Calculated properties

We ran r²SCAN+rVV10 on a vacuum-separated HfO₂ (100) slab containing 6 cation planes and constructed from the non-centrosymmetric orthorhombic structure (space group Pca2_1) (c-axis polarization, 1 NH₃ added to each side of the slab, in-plane cell area 25 Å²) (remark: not checked against measurements) and found that its surface stress component parallel to the 5.01 Å lattice vector (positive = tensile) is -0.22 N/m, its in-plane surface stress normal to the 5.01 Å lattice vector (positive = tensile) is -0.72 N/m and its magnitude of the surface shear stress along the 5.01 Å cell edge is 3.15 N/m.